InB5N6 (Cm, monoclinic)
functional: LDA
calculated lowest direct bandgap: 2.793 eV